orthorhombic Mg₆AuGa₅ (space group Cmmm, orthorhombic) by r²SCAN -> Au 5d electron count per atom (filled states) 9.8, DOS-weighted average of E − E_F over occupied Au 5d states -5.26 eV, Ga 4s electron count per atom (filled states) 1.6, DOS-weighted average of E − E_F over occupied Ga 4s states -6.02 eV, Ga 4p electron count per atom (filled states) 2.9, DOS-weighted average of E − E_F over occupied Ga 4p states -3.07 eV
trigonal LaMgReO₆ (space group P312, trigonal) by r²SCAN -> La 5d electron count per atom (filled states) 1.0, centre of gravity of the occupied La 5d states with respect to the top of the valence band -2.61 eV, La 4f electron count per atom (filled states) 0.2, centre of gravity of the occupied La 4f states with respect to the top of the valence band -1.40 eV, Re 5d electron count per atom (filled states) 3.7, centre of gravity of the occupied Re 5d states with respect to the top of the valence band -4.73 eV
orthorhombic Hf₂TiRh₃ (space group Immm, orthorhombic) by r²SCAN -> Hf 5d electron count per atom (filled states) 2.9, DOS-weighted average of E − E_F over occupied Hf 5d states -2.64 eV, Ti 3d electron count per atom (filled states) 2.7, DOS-weighted average of E − E_F over occupied Ti 3d states -2.70 eV, Rh 4d electron count per atom (filled states) 8.3, DOS-weighted average of E − E_F over occupied Rh 4d states -3.18 eV
monoclinic KTlSnTe₂ (space group C2/m, monoclinic) by r2SCAN+rVV10 -> K 3p electron count per atom (filled states) 6.0, centre of gravity of the occupied K 3p states with respect to the top of the valence band -14.74 eV, Tl 6s electron count per atom (filled states) 1.9, centre of gravity of the occupied Tl 6s states with respect to the top of the valence band -5.50 eV, Tl 6p electron count per atom (filled states) 1.2, Sn 5s electron count per atom (filled states) 1.8